Computed values

rhombohedral CdPbS2 in R-3m, rhombohedral, (10-10) slab, d_slab = 4.6 Å
functional: PET-MAD-S 1.6 (machine-learned potential)
surface energy: 0.38 J/m^2

tetragonal Al2CuCo in P4/mmm, tetragonal, (110) slab, d_slab = 8.0 Å
functional: SevenNet-0 (machine-learned potential)
surface energy: 1.34 J/m^2

VCr3O4Br4, sheet
functional: PBE+rVV10L+U
remark: doubtful: it includes the strain energy of another functional's geometry
ΔE_mix vs. isostructural 2D VOBr and 2D CrOBr: -31.99 meV/atom

monoclinic ZnMg6O7 in C2/m, monoclinic, Sb_Mg defect (site 3 of 3), on 1 of 18 sublattice sites
functional: GGA-PBE
calculated max. energy gap near EF: 1.911 eV
calculated E_LUMO − E_HOMO: 0.217 eV

zinc-blende GaP in F-43m, (110) surface, 3.9 Å film
functional: GGA-PBEsol
average nearest-neighbour interatomic distance: 2.282 angstrom
vertical distance between the film's topmost and bottommost nuclei: 2.333 angstrom
shortest nearest-neighbor distance: 2.282 angstrom

SnNb3Se2S6, two-dimensional (2D) nanosheet
functional: GGA-PBEsol
remark: doubtful: the cell and its end members may not have kept one structure
ΔE_mix vs. isostructural 2D Nb3SnS8 and 2D Nb3SnSe8: -4.619 meV/atom

TiSe, (001) film, about 9 Å thick
functional: LDA
work function: 4.27 eV

orthorhombic Si2P2S in Cmc21, orthorhombic
functional: GGA-PBE
directionally averaged hole effective mass (harmonic mean): 0.449 mₑ

α-PtO2 in P63mc, hexagonal, two-dimensional (2D) nanosheet, 1L nanosheet
functional: HSE06@PBE
calculated lowest direct band-gap energy E_dir: 3.714 eV

BN, Si_B defect in a sheet, dopant: Si, 11.1%
functional: LDA
electron affinity χ: 3.31 eV

rhombohedral InAuSeTe in R3m, rhombohedral, (11-20) slab, d_slab = 4.5 Å
functional: rev-vdW-DF2
calculated band gap: 1.78 eV

monoclinic Te2GeO6 in P21/c, monoclinic, (010) slab, d_slab = 13.8 Å
functional: GGA-PBEsol
calculated band gap: 2.56 eV

6H-ZnS in P63mc, (10-10) surface, 4.4 Å film
functional: HSE06@PBE
electron affinity χ: 3.96 eV
experimental value: ZnS (zincblende, F-43m): electron affinity = 3.9 eV

ZrMoS4 in Pmma
functional: PBE+D3(BJ)
density of states within about 0.4 eV of the Fermi energy: 0.554 states/eV per atom

rhombohedral TiAu2MgGe2 in R3m, rhombohedral, Sb_Ge defect (4-fold site), dopant: Sb, 12.5%
functional: GGA-PBEsol
remark: doubtful
net spin magnetisation per cell: 0.339 μ_B
maximum spin magnetic moment on a single atom: 0.068 μ_B

monoclinic ordered GaTe0.375Se0.375S0.25 in Pm, monoclinic
functional: r²SCAN
remark: doubtful: it includes the strain energy of another functional's geometry
E_f: -0.59 eV per atom